First-principles data

Task: estimate the rev-vdW-DF2 result for Rb2KTlI4 (#10) (+2.4% strain along [100], no Poisson relaxation).
Answer: calculated E_gap 3.37 eV

Task: estimate the PBEsol result for YRhAl5 (#123).
Answer: volume per atom 17.7 A^3/atom

Q: What does LDA give for MgZrN2 (#141) (biaxially strained by -3% in the (001) plane, cell otherwise fixed)?
A: The calculated direct band gap is 0.410 eV.

Q: What does HSE06 give for LaLiSTe (#166) ((10-10) in-plane biaxial strain of -0.75%)?
A: The calculated direct band gap is 3.260 eV, the strain energy per atom is 0.661 meV atom⁻¹ and the mean in-plane stress (negative in compression) is -0.516 GPa.

Task: estimate the r²SCAN result for Sr2AgAuCo2Si4 (#21).
Answer: volume per atom 18.2 A^3/atom

Task: estimate the r²SCAN result for RuIn3 (#136) (+1.6% [110] uniaxial strain) (remark: without LO-TO splitting).
Answer: highest phonon wavenumber at q = 0 (without LO–TO splitting) 245 cm^-1

Task: estimate the HSE12s result for In7Sb2 (#162).
Answer: calculated E_gap 0.00 eV

Task: estimate the SCAN result for Hf2CS (#160).
Answer: heat of formation -1.49 eV/atom

Task: estimate the PBEsol result for In7PAs6 (#160) (at 2 GPa).
Answer: calculated E_gap 0.00 eV

Task: estimate the GFN1-xTB (tight binding) result for InGaAl2P4 (#38) (biaxially strained by +1% in the (001) plane, cell otherwise fixed).
Answer: strain energy per atom 2.190 meV atom⁻¹ and mean in-plane stress (negative in compression) 1.507 GPa

Task: estimate the r2SCAN+rVV10 result for Pb3Zn2Se5 (R3m) (remark: without LO-TO splitting).
Answer: highest phonon wavenumber at q = 0 (without LO–TO splitting) 241 cm^-1

Task: estimate the HSE06 result for Fe5W3 (#155).
Answer: volume per atom 13.8 A^3/atom

Task: estimate the HSE06 result for TiGe (#62) (remark: without LO-TO splitting).
Answer: highest phonon wavenumber at q = 0 (without LO–TO splitting) 314 cm^-1

Q: What does PBEsol give for BeLiAgGeS4 (#82)?
A: The min. optical phonon freq. at Γ (imag. as negative) is 70.34 cm^-1.

Task: estimate the HSE06 result for TaV (#123) (3/3 SL).
Answer: calculated E_gap 0.00 eV

Q: What does PET-OMAD-S (machine-learned potential) give for Ti2Mo3WC3 (#156) (remark: without LO-TO splitting)?
A: The highest phonon wavenumber at q = 0 (without LO–TO splitting) is 671 cm^-1.